Computed values

When gaseous RuS3 (name: ruthenium trisulfide) is calculated with PBE0-D3(BJ)//ωB97X-D3(BJ) (remark: not checked against measurements), the vertical ionization energy is 9.37 eV and the vertical electron affinity is 2.92 eV.
We ran ωB97M-V//ωB97X-D3(BJ) on gaseous GaH2(OSiMe3) (name: dihydrido(trimethylsiloxo)gallium) (remark: not checked against measurements) and found that its vertical ionization energy is 9.91 eV, its adiabatic ionization energy is 8.92 eV, its adiabatic electron affinity is 0.41 eV and its anion vertical detachment energy is 1.44 eV.
When gaseous AlH2(NH3) (name: amminedihydridoaluminium) is calculated with PBE0-D3(BJ)//ωB97X-D3(BJ) (remark: not checked against measurements), the vertical ionization energy is 6.50 eV, the adiabatic ionization energy is 5.63 eV, the adiabatic electron affinity (the anion is in loosely held pieces) is 0.25 eV and the anion vertical detachment energy (the anion is in loosely held pieces) is 1.43 eV.
When gaseous AsFBr2 (name: dibromofluoroarsine) is calculated with B2GP-PLYP-D3(BJ)//ωB97X-D3(BJ), the vertical ionization energy is 10.46 eV.
We ran PBE0-D3(BJ)//ωB97X-D3(BJ) on gaseous HfCl3(OPh) (name: trichloro(phenoxo)hafnium) (remark: not checked against measurements) and found that its vertical ionization energy is 8.83 eV, its adiabatic ionization energy is 8.41 eV, its vertical electron affinity is 0.23 eV, its adiabatic electron affinity is 0.91 eV and its anion vertical detachment energy is 2.29 eV.
We ran B2GP-PLYP-D3(BJ)//ωB97X-D3(BJ) on gaseous Zr(SiH3)Cl3 (name: trichloro(silyl)zirconium) (remark: not checked against measurements) and found that its vertical ionization energy is 9.51 eV, its adiabatic ionization energy is 8.87 eV, its vertical electron affinity is 1.26 eV, its adiabatic electron affinity is 1.70 eV and its anion vertical detachment energy is 2.09 eV.
When gaseous Co(SiH3) (name: (silyl)cobalt) is calculated with ωB97M-V//ωB97X-D3(BJ) (remark: not checked against measurements), the vertical ionization energy is 7.90 eV and the adiabatic ionization energy is 7.71 eV.
When gaseous Zn(NEt2) (name: (diethylamido)zinc) is calculated with ωB97M-V//ωB97X-D3(BJ) (remark: not checked against measurements), the vertical ionization energy is 7.33 eV, the vertical electron affinity is 1.05 eV, the adiabatic electron affinity is 1.34 eV and the anion vertical detachment energy is 1.67 eV.